According to MACE-MPA-0+D3(BJ) (machine-learned potential), CdS (P63mc) (on the lattice of CdSe) has a bulk modulus of 28 GPa. Experimentally, unstrained CdS (P63mc) has a bulk modulus of 64.3 GPa.
At the MACE-MPA-0 (machine-learned potential) level, Zn₂Ta₂O₇ (#227) shows a bulk modulus of 139 GPa.